Simulation summary

Calculations on SnSiO4 in Cmmm, orthorhombic (pressurized to 15 GPa) with r²SCAN yield an a of 6.152 Å, a lattice parameter b of 6.294 Å, a lattice parameter c of 2.909 Å, a mass density of 6.216 g cm⁻³, an average nearest-neighbor distance of 1.803 Å and a shortest O–X distance (X in the first shell) of 1.717 Å.
With r²SCAN, we obtain for In5AlP4As2 in P3m1, trigonal a calculated bandgap energy of 0.91 eV.